Calculated properties

With r2SCAN, we obtain for CaIn7Sn in Cm a solar absorption efficiency of a flat surface of 17 %, a plasmonic FOM (−Re ε/Im ε) at 633 nm of 1.42, a reflectivity at 633 nm of 82 %, a daylight transmittance at a film thickness of 10 nm of 17 %, a 633 nm reflectivity contrast between light polarizations of 7 points and a mean imaginary relative permittivity ε″ due to interband transitions in the 800–2500 nm range of 90.8. Calculations on Ca₅Ti₂As₆ in Pbam with r2SCAN yield a static dielectric constant of 17.2. With an independent-particle absorption spectrum (r²SCAN, shifted to HSE06's gap), we obtain for HfZrO₂Se₂ in P4mm an optical anisotropy Δn (589 nm) of 0.496, a refractive index n (λ = 589 nm) of 2.95 and a calculated blueshift of the optical absorption onset from the electronic band gap of 0.37 eV. Calculations on Cs₂SeBr₂Cl₄ in I4/mmm with HSE06 yield a calculated direct band gap of 3.12 eV.